DFT results

Task: estimate the revPBE+D3 result for PbZnTe₂ (P-4m2).
Answer: volume 38 Å^3/atom